## CaMg6VO8 (P4/mmm), neutral V-on-Mg antisite (site 2 of 3), 32-atom cell
GGA-PBEsol results
remark: doubtful: the moment doesn't fit the electron count, so bands are partly filled on this k-mesh
total magnetic moment per cell: 8.875 μB
largest on-site spin moment: 2.309 μB